Calculated properties

## Rb6AgCl5 (C2/m, monoclinic)
r2SCAN+rVV10 results
theoretical least direct gap: 3.04 eV

## SrCd(OH)2Cl2 (P3m1, trigonal)
hybrid DFT (HSE06) results
theoretical least direct gap: 4.92 eV
theoretical band gap with spin-orbit coupling: 4.74 eV

## C4H17B11 (P21/m)
hybrid DFT (HSE06) results
theoretical least direct gap: 4.34 eV
theoretical band gap with spin-orbit coupling: 4.34 eV

## NaCaYH6 (P-6, hexagonal)
hybrid DFT (HSE06) results
theoretical least direct gap: 4.67 eV
theoretical band gap with spin-orbit coupling: 4.17 eV

## C12H8Br2CuN2O5 (P-1, triclinic)
hybrid DFT (HSE06) results
theoretical least direct gap: 3.86 eV

## Rb2IrAgH6 (P-3m1, trigonal)
hybrid DFT (HSE06) results
theoretical least direct gap: 4.01 eV
theoretical band gap with spin-orbit coupling: 3.95 eV
theoretical least direct gap with spin-orbit coupling: 3.99 eV

## InRhTeO6 (P-31c, trigonal)
hybrid DFT (HSE06) results
theoretical least direct gap: 2.66 eV
theoretical band gap with spin-orbit coupling: 2.33 eV
theoretical least direct gap with spin-orbit coupling: 2.61 eV

## Tl2Cu2PuSe4 (C2/m, monoclinic)
hybrid DFT (HSE06) results
theoretical least direct gap: 0.82 eV

## RaPbSn (P3m1, trigonal)
hybrid DFT (HSE06) results
theoretical least direct gap: 0.20 eV
theoretical band gap with spin-orbit coupling: 0.00 eV

## Cs3MnF7 (P4/mbm, tetragonal)
hybrid DFT (HSE06) results
theoretical least direct gap: 4.04 eV

## Cs3Rb2AuBi2 (R-3m, rhombohedral)
r2SCAN+rVV10 results
theoretical least direct gap: 1.32 eV
theoretical band gap with spin-orbit coupling: 0.61 eV

## RbPbClF2 (Cmcm, orthorhombic)
hybrid DFT (HSE06) results
theoretical least direct gap: 5.48 eV
theoretical band gap with spin-orbit coupling: 5.07 eV
theoretical least direct gap with spin-orbit coupling: 5.07 eV

## C12H12BiBr3N2 (P-1, triclinic)
hybrid DFT (HSE06) results
theoretical least direct gap: 3.94 eV
theoretical band gap with spin-orbit coupling: 3.48 eV
theoretical least direct gap with spin-orbit coupling: 3.50 eV

## TlFeCl3 (C2/c, monoclinic)
hybrid DFT (HSE06) results
theoretical least direct gap: 3.55 eV
theoretical band gap with spin-orbit coupling: 3.50 eV

## K2C4O2S2·2H2O (P21/c, monoclinic)
hybrid DFT (HSE06) results
theoretical least direct gap: 1.98 eV
theoretical band gap with spin-orbit coupling: 1.98 eV

## C11H11N3O2 (Cc, monoclinic)
hybrid DFT (HSE06) results
theoretical least direct gap: 4.07 eV
theoretical band gap with spin-orbit coupling: 3.96 eV

## Sr2In2O5 (C2/m)
hybrid DFT (HSE06) results
theoretical least direct gap: 3.43 eV
theoretical band gap with spin-orbit coupling: 3.03 eV

## CaCo3Si4O12 (P1, triclinic)
hybrid DFT (HSE06) results
theoretical least direct gap: 4.03 eV

## ordered Hg0.75Cd0.25Te (P-43m, cubic)
hybrid DFT (HSE06) results
theoretical least direct gap: 0.33 eV
theoretical band gap with spin-orbit coupling: 0.00 eV

## ordered AgTa0.5Nb0.5O3 (P21212, orthorhombic)
hybrid DFT (HSE06) results
theoretical least direct gap: 3.24 eV
theoretical band gap with spin-orbit coupling: 3.15 eV
theoretical least direct gap with spin-orbit coupling: 3.15 eV

## Na5Cr(PO4)2F2 (P-3, trigonal)
hybrid DFT (HSE06) results
theoretical least direct gap: 5.27 eV

## RbHgAsCl6 (P312)
r2SCAN+rVV10 results
theoretical least direct gap: 3.31 eV
theoretical band gap with spin-orbit coupling: 3.06 eV

## MnNpTiO6 (P-31c, trigonal)
hybrid DFT (HSE06) results
theoretical least direct gap: 2.75 eV

## BaSr2Si3O9 (P-1, triclinic)
hybrid DFT (HSE06) results
theoretical least direct gap: 6.25 eV
theoretical band gap with spin-orbit coupling: 6.25 eV